formula; space group; system; theory; remark; surface energy per unit area [J/m²]
(001)-oriented FeLaSrO₄ surface; I4mm, No. 107; -; r2SCAN; may be polar; 1.03
(114)-oriented Pd₇Fe surface; I4/mmm, No. 139; -; r2SCAN; -; 1.59
(100)-oriented ReHf surface; Pm-3m, No. 221; -; r2SCAN; -; 2.87
BaZrTe3; Pnma; (102) surface; r2SCAN; -; 0.34
(201)-oriented MgCaGeO₄ surface; Pnma, No. 62; -; r2SCAN; -; 1.23
(20-1)-oriented AlZn₅Ni₆ surface; P2/m, No. 10; spin polarisation off; r2SCAN; -; 1.68
(120)-oriented RuEuB₄ surface; Pbam, No. 55; -; r2SCAN; -; 2.33
BaCr2O7; C2/c; (100) surface, no spin; r²SCAN+U; perhaps lowered by a distortion; 0.34
(11-1)-oriented RuK₂Cl₆ surface; C2/m, No. 12; -; r2SCAN; -; 0.09
LaInO; P4/nmm; (101) surface; r²SCAN+rVV10; -; 0.74
(01-15)-oriented ZrHf₂N₂ surface; R-3m, No. 166; -; r2SCAN; -; 1.71
Y3GaS6; R3; (0001) surface; r2SCAN; perhaps lowered by a distortion; 0.25
Cd2Ge2AsP3; C2; (001) surface; r2SCAN; -; 0.75
(321)-oriented PdB₂O₄ surface; I-42d, No. 122; -; r2SCAN; may be polar; 1.32
(001)-oriented Cu₂RhZr surface; Pmmn, No. 59; -; r²SCAN+rVV10; -; 2.08
(111)-oriented spinel Sc₂ZnSe₄ surface; -; -; r2SCAN; -; 0.67
Mg2Ge3O8; P63mc; (0001) surface; r2SCAN; may be polar; 1.20
HfReSi; P-62m; (10-10) surface; r2SCAN; -; 2.99
(100)-oriented Cd₃Se₂S surface; Cmc2₁, No. 36; -; r²SCAN+rVV10; -; 0.45
(001)-oriented Sn₂Ni₆Sb surface; I4mm, No. 107; spin polarisation off; r²SCAN+rVV10; -; 0.97
(0001)-oriented LiGeSbTe₃ surface; P3m1, No. 156; -; r2SCAN; -; 0.28
(001)-oriented Cu₂TeS₂ surface; C2/m, No. 12; -; r²SCAN+rVV10; -; 0.07
(103)-oriented GaLaBaO₄ surface; P2₁2₁2₁, No. 19; -; r2SCAN; -; 1.06
(10-11)-oriented ZrAsH surface; P-6m2, No. 187; -; r2SCAN; -; 1.52
(103)-oriented Sn₂LiTe₃ surface; Immm, No. 71; -; r²SCAN+rVV10; -; 0.33
(11-21)-oriented Al₅W surface; P6₃22, No. 182; -; r2SCAN; -; 1.75
(110)-oriented GaInAg₂Te₄ surface; I-4, No. 82; -; r2SCAN; -; 0.28
cubic SrSnO3; Pm-3m; (110) surface; r2SCAN; -; 1.40
(11-22)-oriented Ta₂C surface; P-31m, No. 162; -; r2SCAN; -; 3.25
Ba3V2O8; R-3m; (01-15) surface; r²SCAN+rVV10; -; 0.80
(110)-oriented CdCa₂N₂ surface; I4/mmm, No. 139; -; r2SCAN; -; 0.64
Li3Sn4Se8; R-3m; (10-14) surface; r²SCAN+rVV10; -; 0.40